Computed values

Within DFT-r2SCAN, Ca6MgPd2 in Immm is found to have a formation energy of -0.38 eV atom⁻¹. Within DFT-r2SCAN, ordered CsGe0.5Si0.5 in I-4c2 is found to have a formation energy of -0.23 eV atom⁻¹. In2AsTe in R-3m was studied in DFT-r2SCAN, where its formation energy equals -0.31 eV atom⁻¹. Within DFT-HSE06, Ga3In3TeSe5Cl6 in P-1 is found to have a formation energy of -0.91 eV atom⁻¹. Within DFT-PBEsol, Sc4ZrP5 in P63/mmc is found to have a formation energy of -1.53 eV atom⁻¹. TiGeTe in P4/nmm was studied in r2SCAN+rVV10, where its formation energy equals -0.65 eV atom⁻¹. Within DFT-r2SCAN, Zn2SrOTe2 in R3m is found to have a formation energy of -1.39 eV atom⁻¹. TiScB4 in P6/mmm was studied in DFT-r2SCAN, where its formation energy equals -1.00 eV atom⁻¹. Within DFT-r2SCAN, LiNb2O4 in Pnnm is found to have a formation energy of -2.58 eV atom⁻¹. IrScBa2O6 in Fm-3m was studied in DFT-r2SCAN, where its formation energy equals -2.65 eV atom⁻¹. Within DFT-r2SCAN, TiPt5Mg3Sr3O18 in P312 is found to have a formation energy of -1.91 eV atom⁻¹. In the lab, CrO2 (P42/mnm) shows a formation enthalpy of -582 kJ/mol, or -2.01 eV/atom (298 K). CrO2 in Cmcm was studied in r2SCAN+U, where its formation energy equals -1.96 eV atom⁻¹.